crystal; symmetry; functional; cell volume per atom [Å^3/atom]
intermetallic LaCu4Ag; F-43m, No. 216; DFT-r2SCAN; 15.9
intermetallic La2ScMg; P4/mmm, No. 123; DFT-r2SCAN; 31.1
Ba2GdAmO6; Fm-3m; DFT-r2SCAN; 16.6
Li2MnV(P2O7)2; P1, No. 1; r²SCAN+U; 11.8
intermetallic SrCa2Pd2; C2/c, No. 15; DFT-r2SCAN; 29.1
Gd2NiCuIn; Amm2; DFT-r2SCAN; 21.3
CsAg2PSe4; I222, No. 23; r²SCAN+rVV10; 28.5
CmAs; Fm-3m, No. 225; r²SCAN+rVV10; 25.8
Zr4AgSi4 (zirconium silver silicide); C2/m, No. 12; DFT-r2SCAN; 17.6
Hf2Ir; I4/mcm; DFT-r2SCAN; 19.8
La3CrAl3Ge2; P-62m; DFT-r2SCAN; 22.9
intermetallic Mg5Zn3; P63/mcm, No. 193; DFT-r2SCAN; 19.2
Li5CeTe4; Immm; r²SCAN+rVV10; 27.3
intermetallic Ti4NbGa3; I4/mcm, No. 140; DFT-r2SCAN; 16.4
Tl2AgPu3O12 (thallium silver plutonium oxide); C2/m, No. 12; DFT-r2SCAN; 16.7
AuAs2Te; P2/m, No. 10; DFT-r2SCAN; 22.6
K3AcNp2Te6 (potassium actinium neptunium telluride); C2/m, No. 12; r²SCAN+rVV10; 38.2
AuNp(PO4)2; P-1, No. 2; r²SCAN+U; 17.5
intermetallic Sc8CoZn3; P63mc, No. 186; DFT-r2SCAN; 20.0
Y4CuZn2Ga; R-3m; DFT-r2SCAN; 22.2
HfFe4B; P6/mmm; DFT-r2SCAN; 12.1
Ti2V4Fe3C3; C2/c; DFT-r2SCAN; 11.6
intermetallic CoSn4; P4/mmm, No. 123; DFT-r2SCAN; 23.2
intermetallic CaAgZn2Ga2; P-3m1, No. 164; DFT-r2SCAN; 18.8
Zr3Ru3Ge2B; P-62m, No. 189; DFT-r2SCAN; 15.4
Cs2SrCaBr6 (cesium strontium calcium bromide); Fm-3m, No. 225; r²SCAN+rVV10; 38.6
KInBrCl; P4mm, No. 99; r²SCAN+rVV10; 33.1
Rb2MnZr3O8 (rubidium manganese zirconium oxide); R3m, No. 160; r²SCAN+U; 17.7
V5Ge (vanadium germanide); Cmmm, No. 65; DFT-r2SCAN; 13.4
Sr3LaCu2O8 (strontium lanthanum copper oxide); Amm2, No. 38; DFT-r2SCAN; 13.0
CaSO3; P21/c, No. 14; DFT-r2SCAN; 13.1
intermetallic CrMnFe2; Immm, No. 71; DFT-r2SCAN; 12.4